reaction Ir(C2H4)2(Cp)* → Ir(C2H4)(Cp)* + C2H4* on Ir(111) precovered with 7.4 O per nm², slab area 1.61 × 10⁻¹⁴ cm² per cell | rev-vdW-DF2 (remark: the barrier may be far too high, as the path may not begin at the reactant's lowest pose; DFT didn't follow the whole path) | stretched Ir-C bond length in the TS geometry (bond breaking) 2.95 Å | abs(ν_imag) at the TS, rigid slab 155 cm-1 | total net Bader charge of the adsorbed species in the TS geometry 0.87 e | ZPE correction to the forward barrier -0.07 eV